DFT results

[DFT (PBEsol)] IrRh3Co4Al8 (No. 123): average volume per atom = 12.3 Å^3/atom
[PET-OMat-S+D3(BJ) (machine-learned potential)] Ca2MgSbBi (No. 36), (100)-oriented surface, film 9.4 angstroms in thickness: E_surf = 0.97 J m⁻²
[DFT (PBEsol)] CaMgY2O8 (No. 8): formation energy referenced to the Cm phases of CaYO4 and MgYO4 = -2.411 meV atom⁻¹
[DFT-LDA] Heusler TaNi2Ga, (110)-oriented surface, film 10.4 angstroms in thickness: electron work function = 4.75 eV